Calculations on tetragonal Hf$_2$RuTi (P4/mmm, #123) (biaxial ε$_∥$ = +1.5%, (001) plane) with PBEsol yield an electronic density of states near the Fermi level (within about 0.2 eV) of 1.391 states/eV per atom, a ⟨v$_F$⟩ of 2.853 10⁵ m/s and a mean in-plane normal stress in the tension-positive convention of 3.314 GPa.
Calculations on orthorhombic CGeSi$_4$ (Imm2, #44) (+0.8% [010] uniaxial strain) with r2SCAN yield an electronic density of states near the Fermi level (within about 0.2 eV) of 0.015 states/eV per atom, a ΔE vs. the undeformed cell of 0.792 meV per atom and a σ$_{uniaxial}$ (tensile > 0) of 1.821 GPa.
With r2SCAN+SOC, we obtain for tetragonal Sc$_8$Si (I4/mmm, #139) (keeping the Hf$_8$Si lattice) an electronic density of states near the Fermi level (within about 0.2 eV) of 1.588 states/eV per atom.
Calculations on FeIr4In3 (P4/mmm) with LDA yield an electronic density of states near the Fermi level (within about 0.2 eV) of 0.578 states/eV per atom, a spin polarization P close to the Fermi level of -24.50 % and a highest spin magnetic moment among all atomic sites of 2.988 Bohr magnetons.